First-principles data

compound; space group; theory; result
KCeP2S6; P2_1/c; DFT (r2SCAN); "average Bader volume of K 21.6 Å³; average Bader volume of Ce 20.3 Å³; average Bader volume of P 10.7 Å³; average Bader volume of S 30.3 Å³"
K3Ce2TiSe6; C2/m; r2SCAN+rVV10; "Ti–Se nearest-neighbor distance 2.68 Å; Ce–Se nearest-neighbor distance 2.96 Å; K–Se nearest-neighbor distance 3.22 Å"